Calculated properties

crystal  symmetry  functional  result
Ag11AuV12F72  P2/m  DFT-HSE06  calculated Eg (with SOC) 1.44 eV
NiIrP6  C2/m  DFT-r2SCAN  shear modulus 98 GPa; Young's modulus (Y) 241 GPa
In16PbSe7S16  Cmm2, #35  HSEsol  magnetic moment per atom 0.00 Bohr magnetons per atom
titanium cobalt beryllium silicide (Ti3Co4Be7Si)  R-3m, #166  DFT-r2SCAN  formation energy per atom -0.29 eV/atom